Simulation summary

r2SCAN run on Tm₂Os₃Ga₁₀ [P4/mbm, tetragonal] finished: formation enthalpy = -0.49 eV per atom
r2SCAN+rVV10 run on BaTeSe [Imm2, orthorhombic] finished: formation enthalpy = -1.50 eV per atom